DFT results

MACE-MPA-0 (machine-learned potential) predicts that InPSTe2 in #44 (remark: without LO-TO splitting) has a highest phonon wavenumber at q = 0 (without LO–TO splitting) of 235 cm-1.

hybrid DFT (HSE06) predicts that Ca4P2ClI in #166 has a theoretical direct gap Eg,dir of 2.768 eV.

hybrid DFT (HSE06) gives TiNb5B3 in R3 (on the lattice of TiNb5C3) a theoretical VBM–CBM gap of 0.00 eV.

Stillinger-Weber (force field) predicts that Cd4ZnSTe4 in #8 has a min. optical phonon freq. at Γ (imag. as negative) of 57.26 cm-1.

MS-PBEl gives In2Si5 in #166 (remark: doubtful) a density of electronic states g(E) within roughly 0.2 eV on either side of the Fermi level of 0.358 states/eV per atom.

DFT (PBEsol) gives RuCo2Ni in #8 (P = 16 GPa) a magnetic moment per atom of 0.53 μ_B/atom.

DFT (PBEsol) gives CoPtIr2Si4 in #6 a mean bond length between the Ir site and its 10 nearest neighbours of 2.616 angstrom.

vdW-DF-cx gives C5H7N11O6 in #2 (P = 2 GPa) a theoretical direct gap Eg,dir of 1.750 eV.

WC predicts that Mn2Fe2PtNi3 in #107 (remark: doubtful: it includes the strain energy of another functional's geometry) has a formation energy per atom of -0.05 eV/atom.

rMS-RPBEl predicts that Ti3PdPt2Si3 in P3m1 (remark: doubtful: it includes the strain energy of another functional's geometry) has a formation energy per atom of -0.43 eV/atom.

DFT (PBEsol) predicts that La2YIn3S6 in C2/m has a me* of 0.74 m₀.

DFT (r2SCAN) predicts that LaLuAsBi in #160 ((0001) in-plane biaxial strain of +1.5%) has an a of 4.423 angstrom, a c of 21.26 angstrom, a theoretical density of 8.268 g/cm^3, a mean NN distance of 3.034 angstrom, a minimum first-shell distance around Bi of 3.106 angstrom and a longest Bi–neighbour distance in the first coordination sphere of 3.283 angstrom.